Simulation summary

compound & space group & functional & result & measured \\
\hline
lanthanum vanadite & Pnma, orthorhombic & r²SCAN+U & density 6.49 g/cc; decomposition energy (negative if stable) -61 meV per atom & - \\
Hf₇Ge₈ & P2₁, monoclinic & DFT-PBEsol & density 10.88 g/cc; decomposition energy (negative if stable) 94 meV per atom; D(EF) 0.42 per eV per atom & - \\
Cd₄Ti₈N₇ & P3̄m1, trigonal & DFT-PBEsol & density 6.86 g/cc; decomposition energy (negative if stable) 20 meV per atom; D(EF) 0.40 per eV per atom & - \\
Y₁₂Co₃₅GaB₂₄ & Cmmm, orthorhombic & DFT (r2SCAN) & density 7.36 g/cc; decomposition energy (negative if stable) 57 meV per atom; cohesion energy 5.48 eV per atom; D(EF) 0.22 per eV per atom & - \\
Ba₂CeN₂ & R3̄m, rhombohedral & r²SCAN+U & density 5.56 g/cc; D(EF) 0.47 per eV per atom & - \\
Ba₂Nb₇O₈S₂ & I4/mmm, tetragonal & DFT (r2SCAN) & density 6.36 g/cc; cohesion energy 6.49 eV per atom; D(EF) 0.17 per eV per atom & - \\
Nb2WRe5N12 & Amm2 & DFT-PBEsol & density 11.19 g/cc; decomposition energy (negative if stable) 21 meV per atom; D(EF) 0.38 per eV per atom & - \\
CuMg₂N₂ & I4/mmm, tetragonal & r²SCAN+rVV10 & density 4.14 g/cc; decomposition energy (negative if stable) 153 meV per atom; cohesion energy 3.97 eV per atom; D(EF) 0.36 per eV per atom & - \\
zirconium nickel tin & P6̄2m, hexagonal & DFT (r2SCAN) & density 8.35 g/cc; decomposition energy (negative if stable) 201 meV per atom; cohesion energy 5.09 eV per atom; D(EF) 0.35 per eV per atom & ZrNiSn (MgAgAs type, F-43m): density 7.81 g/cm³ (X-ray density, X-ray powder diffraction) \\
chalcopyrite AuInTe₂ & - & r²SCAN+rVV10 & density 7.16 g/cc; decomposition energy (negative if stable) 35 meV per atom; cohesion energy 3.08 eV per atom; D(EF) 0.00 per eV per atom & - \\
Sr₂CuVO₆ & Fm3̄m, cubic & DFT (r2SCAN) & density 5.65 g/cc; decomposition energy (negative if stable) 143 meV per atom; cohesion energy 5.32 eV per atom & - \\
Th₂GeTe & R3̄m, rhombohedral & DFT-PBEsol & density 9.50 g/cc; D(EF) 0.52 per eV per atom & - \\
silver niobium oxide & P4mm, tetragonal & r²SCAN+rVV10 & density 6.65 g/cc; decomposition energy (negative if stable) 27 meV per atom; cohesion energy 5.79 eV per atom & AgNbO3 (phase not stated): density 6.8 g/cm³ (theoretical (X-ray) density) \\
LiCa2YMg2S6 & C2/m & r²SCAN+rVV10 & density 2.89 g/cc; decomposition energy (negative if stable) 30 meV per atom; cohesion energy 4.78 eV per atom & - \\
Rb2ZnBeFeTe4 & I222 & r²SCAN+rVV10 & density 4.87 g/cc; decomposition energy (negative if stable) 61 meV per atom; cohesion energy 3.12 eV per atom & - \\
LiTa₃Os₄ & I4₁/amd, tetragonal & DFT (r2SCAN) & density 17.88 g/cc; decomposition energy (negative if stable) 25 meV per atom; cohesion energy 7.61 eV per atom; D(EF) 0.12 per eV per atom & - \\